First-principles data

According to GGA-PBE, a (100)-oriented surface of MoNb2W2 (space group #12) (19.7 Å thick film) has a density of states within about 0.2 eV of the Fermi level of 0.682 states/eV per atom.